Simulation summary

C15H10Se2 [#2]
functional: r2SCAN-L
remark: doubtful: it includes the strain energy of another functional's geometry
formation energy: 0.01 eV per atom

alpha-NiS [P63/mmc], -1.5% biaxial strain in the (0001) plane
functional: DFT (r2SCAN)
lattice constant a: 3.362 Å
c: 5.292 Å
calculated density: 5.820 g/cc
average nearest-neighbor distance ⟨d_NN⟩: 2.349 Å
shortest bond length from Ni to its first coordination sphere: 2.349 Å
longest Ni bond length in the first coordination shell: 2.646 Å
measured: unstrained NiS (NiAs type, P63/mmc): density = 5.5 g/cm³; unstrained NiS (hexagonal, P63/mmc): a = 9.616 Å

Mg3N4W [#12], +0.5% biaxial strain in the (001) plane
functional: DFT (PBEsol)
average volume per atom: 12.1 Å^3/atom

Cd5ZnSSe5 [P3m1], -3% biaxial strain in the (0001) plane
functional: DFT (r2SCAN)
remark: doubtful: two programs disagree under PBEsol
E_strain: 14.12 meV/atom